DFT results

Compound	Space group	System	Functional	Remark	Result
gaseous SCl	-	name: sulfur monochloride	CCSD(T)//ωB97X-D3(BJ)	-	adiabatic ionisation potential (AIP) 9.59 eV; adiabatic electron affinity (EA_a) 2.49 eV
Rh2Si	Pnma	Si vacancy	r²SCAN + transition-state theory with r²SCAN vibrations	this method missed its lab check on diffusion in compounds	lg D of the migrating defect in the [100] direction (a axis), D in cm² s⁻¹, 300 °C -23.7
t-phase (P42/nmc) HfO₂ with Ce dopants on 6.25% of cation sites filling adjacent cation planes in turn, planes normal to c in the polar phase	-	Hf₃₀Ce₂O₆₄ supercell, zero stress	DFT-r2SCAN	not checked against measurements	one third of the trace of the optical dielectric tensor 4.89
HfV2H4	I41/a	r2SCAN structure	DFT-r2SCAN	-	areal ballistic conductance for transport normal to the (001) plane 0.420 ×10¹⁵ S/m²; areal ballistic conductance for transport normal to the (100) plane 0.556 ×10¹⁵ S/m²; areal ballistic conductance for transport normal to the (110) plane 0.549 ×10¹⁵ S/m²; areal ballistic conductance for transport normal to the (101) plane 0.547 ×10¹⁵ S/m²; areal ballistic conductance for transport normal to the (111) plane 0.551 ×10¹⁵ S/m²
hydrogenated amorphous silicon carbide (SiC:H) with 42% H (modelled as Si40C44H60)	-	reaction Si-C + H2O → Si-OH + H-C of one molecule with one Si-C bond, at one 1.92 Å bond picked for a low transition state, with the attacked Si bonded to 1 H and 3 C, and the leaving C to 4 Si at angles of 82°, 110° and 130° to the bond	r²SCAN+rVV10	the glass is a bond-switching model; rough, as the saddle's unstable mode wasn't resolved	ZPE correction to the TS energy (relative to the gas-phase molecule and the empty glass) 0.06 eV
amorphous phase of In-Ga-Zn-O with 2:1:2 cation stoichiometry	-	In atom (neighbours O at 2.05, 2.07, 2.13, 2.26, 2.27 and 2.45 Å; nearest metal Ga at 3.07 Å; 3.56 Å from the defect) at an O vacancy holding two H (charge +1; as two H on metals; the missing O was bonded to 3 In and 1 Zn; nearest metals In at 2.0 Å, Zn at 2.1 Å, In at 2.3 Å, In at 2.5 Å and Zn at 3.6 Å)	DFT-r2SCAN	a learned potential made the glass; the structure isn't a minimum in HSE06; this method's Ga and In couplings were 30 to 70% too small in two measured radicals; the isotropic part lacks core polarization; this form is never the stable one in HSE06	isotropic part of the ¹¹⁵In hyperfine tensor -47.5 MHz; smallest-magnitude eigenvalue of the In-115 hyperfine matrix -46.6 MHz; ¹¹⁵In HFCC (intermediate-magnitude principal component) -47.6 MHz; largest-magnitude principal value of the ¹¹⁵In hyperfine tensor -48.2 MHz
a shorted capacitor of tetragonal (P4mm) BaTiO3 (001) between RuO2-ended SrRuO3(001) electrodes	-	17 cation planes thick, ending in BaO, at -1% biaxial strain, cubic perovskite SrRuO3 strained to fit the film, abrupt single-domain model	spin-polarized r²SCAN+rVV10 on geometries relaxed without spin	the same calculation in HSE06 missed its lab check; sensitive to spin; a band edge is near the Fermi level in r2SCAN+rVV10, so carriers may spill into the film	electron Schottky barrier height with polarization pointing away from the interface 1.07 eV; Schottky barrier for electrons ΦBn (P toward the contact) 0.18 eV; Schottky barrier for holes ΦBp (P away from the contact) 1.16 eV; p-type Schottky barrier with polarisation pointing towards the interface 2.06 eV
Ir_4 on β-Si₃N₄(101̄0) (4.5 NH₂ nm⁻² and 4.5 NH nm⁻²)	-	lowest total energy among the structures sampled, no cluster-surface reaction	HSE06+D3(BJ)//r²SCAN+rVV10	the same calculation in r2SCAN+rVV10 missed its lab check; may include a change of the surface itself; an atom lies within the surface; rests on an intact structure that is metastable against reacting with the surface	cluster binding energy per atom with respect to atoms in vacuum (> 0 if bound) 4.18 eV; reaction energy for dissociation into adsorbed fragments of 2 and 2 atoms 3.85 eV
bare Ru(0001)	-	adsorbed product of the step Ta(NMe2)5 → Ta(NMe2)4* + NMe2*, coverage 0.99 per nm²	r²SCAN on r²SCAN+rVV10 geometries	the product may have lower forms	work function of the adsorbate-covered surface 2.84 eV
Si	-	substitutional Mg impurity (Mg_Si), net charge -2 per defect, number density 1 x 10^20/cm^3, scattering by free charge carriers excluded	PBEsol (partly with r²SCAN force constants) + T-matrix and Boltzmann transport	the same calculation in r2SCAN missed its lab check on dopants that give free carriers	thermal conductivity (lattice part, 200 K) 103 W/(m K); thermal conductivity (lattice part, 400 K) 53.8 W/(m K); thermal conductivity (lattice part, 600 K) 37.0 W/(m K)
surface step NH₃* + F* → NH₂* + HF* on the Al/Co-terminated (110) face of CoAl	-	-	r²SCAN+rVV10//rev-vdW-DF2	the same calculation in rev-vdW-DF2 missed its lab check; a lower minimum lies just before the saddle; the slab's lower magnetic state isn't used	activation energy relative to the separately adsorbed reactants 1.32 eV
bare monoclinic HfO2(-111)	-	reaction Hf* + SiF4(g) → [1 Si in Hf's place]* + HfF4(g) at a top Hf atom (originally bonded to 6 O), 1.31 nm² cell	RPBE//r²SCAN+rVV10	not checked against measurements	reaction energy ΔE of the surface conversion 1.51 eV
CuCl(110)	-	reaction Cu* + Cl* + NH3(g) → Cu(NH2)* + HCl(g) at a top Cu atom (originally bonded to 3 Cl), surface area of 1.60 nm² per cell	ωB97M-V//r²SCAN+rVV10	not checked against measurements; the whole slab distorted, so it may not be the real surface	reaction energy of ligand uptake 0.94 eV
the gas-phase dissociative ionization e⁻ + ZnEt2(NH3) → ZnEt(NH3) + C2H5⁺ + 2 e⁻	-	-	ωB97M-V//ωB97X-D3(BJ)	not checked against measurements	thermochemical threshold at 0 K 10.90 eV
amorphous SiO2 with 4.1 OH per nm²	-	surface O atom (bonded to Si, and to Hf of the adsorbate; 0.5 Å below the adsorbate-free surface's top heavy atom; one of 3 alike) beside the adsorbed product of the step O-H* + (O)2HfCl2* → (O)3HfCl* + HCl (earlier: HfCl4 binds at O-H and loses Cl as HCl, then the grafted group loses Cl as HCl to another O-H), coverage 0.69 per nm²	r²SCAN ΔSCF on r²SCAN+rVV10 geometries	its lab check passed, but had no case like this; one small patch, and a learned potential made the glass; the surface is metastable, as it has a lower form; the product may have lower forms	O 1s XPS peak position on a binding-energy scale zeroed at the adsorbate-free surface's vacuum level and calibrated with one measured line 537.43 eV; EB(O 1s) − EB(substrate O 1s) -0.77 eV; O 1s BE shift from the substrate line (initial-state part only) -0.31 eV; screening component of the substrate-referenced oxygen 1s binding-energy shift -0.46 eV
polar orthorhombic (Pca21) ZrO2 with Gd on 12.5% of the cation sites, Ti on 6.25% of the cation sites and compensating vacancies on 3.12% of the O sites	-	stress-free, one quasi-random Zr26Gd4Ti2O62 cell, lowest unconstrained path found for polarization reversal in 32 formula units	DFT-r2SCAN	not checked against measurements; the polar phase is strongly distorted	polarization switching barrier 72.1 meV per formula unit
a single Ru adatom at a B step (with a triangular microfacet) of Ir(111)	-	-	r²SCAN+rVV10	functionals disagree on its spin	energy at the lower step edge relative to the terrace -1.041 eV
freestanding SnO₂ thin film with (100) surfaces and 6 cation layers derived from the orthorhombic α-PbO₂-type structure (Pbcn)	-	reference cell for hkl: 4.7 × 5.7 × 5.2 Å, adsorbate loading per face: 2 HF per 30 Å²	r²SCAN+rVV10	not checked against measurements	effective CN in cation plane 1, numbered from the surface inward and averaged over both faces 5.8; effective CN in cation plane 2, numbered from the surface inward and averaged over both faces 6.0; effective CN in cation plane 3, numbered from the surface inward and averaged over both faces 6.0
layered hexagonal Al₀.₆₇Sc₀.₃₃N (layers constrained to be planar) doped with 6.25% Ca on the cation sublattice and charge-compensated by 2.08% vacancies on the N sublattice	-	stress-free, Al₂₉Sc₁₆Ca₃N₄₇ SQS supercell, one configuration	DFT (LDA)	not checked against measurements	a 3.463 Å; cell parameter c 4.254 Å
cleavage of the CFBr–Cl bond in gas-phase CFClBr	-	-	PBE0-D3(BJ)//ωB97X-D3(BJ)	not checked against measurements	D_0 2.84 eV
BaO₃Ti	P4mm, #99	tetragonal perovskite structure, in tension along [110], other stresses relaxed	DFT-r2SCAN	in r2SCAN the structure is unstable, or nearly so, even before it's strained	lateral strain normal to both the tensile axis and [001] at 1% elongation 0.0 %; lateral strain normal to both the tensile axis and [001] at 2.5% elongation -0.1 %; lateral strain normal to both the tensile axis and [001] at 5% elongation -0.2 %; lateral strain normal to both the tensile axis and [001] at 7.5% elongation -0.3 %; lateral strain normal to both the tensile axis and [001] at 10% elongation -0.2 %; lateral strain normal to both the tensile axis and [001] at 12.5% elongation -0.2 %
Si₂Ta	P6₂22, #180	neutral vacancy on the Si sublattice (V_Si), element-rich limits at μi = μi(pure element) or where a vacancy formation energy reaches zero, other compounds neglected	RPBE on r²SCAN geometries	not checked against measurements	formation energy under Ta-rich conditions 1.15 eV; formation energy under Si-rich conditions 1.81 eV
ordered Ga₀.₁₂₅Al₀.₈₇₅N	Cm, #8	Ni in an interstitial position (Niᵢ), alloy with an ordered atomic arrangement	r²SCAN with HSE06 band edges	a lower state may be missing; less sure for a partly filled d or f shell; the host's gap may be too narrow	ε(+2/+1) − Ev 1.86 eV; Ec − ε(+2/+1) 3.37 eV; ε(+1/0) − Ev 2.56 eV; Ec − ε(+1/0) 2.67 eV
HfO₂:Yb (Pca2₁, 18.8% cation-site substitution, 4.69% of O sites vacant for charge balance)	-	stress-free, Hf₂₆Yb₆O₆₁ SQS supercell, one configuration	DFT-r2SCAN	not checked against measurements; the polar phase is strongly distorted; a more distorted form of the stress-free polar phase is lower; 4f levels left out	computed VBM–CBM gap (counting any defect levels) 4.6 eV
Ti substituting for one Si atom in the top layer of the Ni/Si-terminated NiSi(111) surface	-	lattice parameters b < a < c	rev-vdW-DF2	-	vertical position of Ti above the clean surface's outermost atoms 0.02 Å; Ti offset from the lattice site 0.37 Å; minimum Ti–Ni interatomic distance 2.35 Å; minimum Ti–Si interatomic distance 2.63 Å; QTAIM charge of Ti 1.21 e; largest atomic displacement in the host lattice 0.48 Å
amorphous Al₂O₃ with 7.2 OH/nm²	-	reaction O-H* + SiHCl3 → O-SiCl3* + H2, surface cell area 1.11 nm², p = 10 Pa	transition-state theory on ωB97M-V//r²SCAN+rVV10	r2SCAN+rVV10 missed its lab check on sticking probabilities; a higher saddle may lie on the way; includes a surface proton's move; one patch of a glass that a learned potential made; other bonds change too; the slab has a lower form; with estimated vibrations	lg(r_net / s⁻¹) per site, competing pathways excluded, T = 150 °C 1.7; lg(r_net / s⁻¹) per site, competing pathways excluded, T = 250 °C 1.2; lg(r_net / s⁻¹) per site, competing pathways excluded, T = 350 °C 1.0; lg(r_net / s⁻¹) per site, competing pathways excluded, T = 450 °C 0.8
clean (100)-oriented TiN surface	-	reaction SiH2I2 → SiH2I* + I*, surface cell area 1.16 nm², p = 10 Pa	transition-state theory on optB88-vdW//r²SCAN+rVV10	r2SCAN+rVV10 missed its lab check on sticking probabilities; no saddle was found; the product can fall back, so it assumes a further step that takes 1 s	lg(r_net / s⁻¹) per site, competing pathways excluded, T = 150 °C -1.5; lg(r_net / s⁻¹) per site, competing pathways excluded, T = 250 °C -1.3; lg(r_net / s⁻¹) per site, competing pathways excluded, T = 350 °C -1.2; lg(r_net / s⁻¹) per site, competing pathways excluded, T = 450 °C -1.1
reaction iPr-amd* + HI* → HiPr-amd* + I* on Cu(111)	-	HiPr-amd: N,N'-diisopropylacetamidine, iPr-amd: N,N'-diisopropylacetamidinate	harmonic transition-state theory on optB88-vdW//rev-vdW-DF2	the same calculation in rev-vdW-DF2 missed its lab check on barriers; probably too high; no saddle, as the path falls straight to the products	log10 of the forward reaction rate per site in s⁻¹ at unit coverages and 200 °C 13.0; log10 of the forward reaction rate per site in s⁻¹ at unit coverages and 300 °C 13.1; log10 of the forward reaction rate per site in s⁻¹ at unit coverages and 400 °C 13.1; log10 of the reverse reaction rate per site in s⁻¹ at unit coverages and 300 °C -0.3
amorphous phase of In-Ga-Zn-O with 1:1:2 cation stoichiometry	-	O atom (neighbours Zn at 1.87 Å (which has 4 O), Zn at 1.92 Å (4 O), In at 2.12 Å (5 O); 3.22 Å from the defect) at an O vacancy (charge +2; the missing O was bonded to 1 In, 1 Ga and 2 Zn; nearest metals Zn at 2.4 Å, Zn at 2.4 Å, Ga at 2.6 Å, Zn at 3.3 Å and Ga at 3.4 Å), broadening of 1 eV, energy axis shifted so the ZnO peak matches experiment	LAK with a full core hole on r²SCAN geometries	not checked against measurements; a learned potential made the glass; includes a lasting rearrangement of the glass	X-ray absorption cross-section σ at O K-edge peak 1 of 2 0.82 Mb; O K-edge absorption cross section at the 2nd of 2 peaks 0.64 Mb
interstitial N solute at the symmetric tilt grain boundary of θ-CuAl₂ with boundary plane (112) and tilt axis [11̄0]	-	0.83 nm² per solute atom	DFT-r2SCAN	not checked against measurements; the fracture surfaces are metastable	ΔW_sep per solute atom (Rice-Wang), solute at the most stable site of either fracture surface, negative for embrittlement -0.11 eV; Δ(2γ_int), solute at its most stable site on either fracture surface -0.02 J m⁻²; ΔE_seg,surf vs interstitial site in bulk CuAl₂, most stable site on either fracture surface, negative if bound -0.05 eV
ordered Hf₀.₅Zr₀.₅O₂	Pc, #7	F-Al pair (F_O–Al_Zr), polar orthorhombic phase, alternating Hf/Zr (001) layers, charge state 0, O site coordinated by 2 Zr (2.04–2.16 Å) and 1 Hf (2.13 Å)	DFT-r2SCAN	-	QTAIM charge of a single O atom 3.6 Å away from the defect centre -1.35 e; QTAIM charge of a single O atom 3.7 Å away from the defect centre -1.33 e; QTAIM charge of a single Hf atom 3.7 Å away from the defect centre 2.65 e; QTAIM charge of a single Zr atom 3.9 Å away from the defect centre 2.67 e; QTAIM charge of a single O atom 5.1 Å away from the defect centre -1.33 e
the reaction cyclo[CH(SiH2)CHCHCHCH]* → (Cp)* + SiH2* on Ru/Si-terminated CsCl-type RuSi(110)	-	-	r²SCAN+rVV10//rev-vdW-DF2	not checked against measurements	ΔE_rxn (species adsorbed separately) 0.68 eV